First-principles data

B3LYP-D4/C-PCM run on solution-phase oxidation of the Si-Si linkage of SiH3-SiH3 (a molecular cluster representing silicon) by Cl2 in water, single-step oxidation in 1 M etchant, 3 extra water molecules treated explicitly (remark: this method missed its lab check) finished: free energy rise between the two structures that determine the ωB97M-V barrier (25 °C) = 91.4 kJ/mol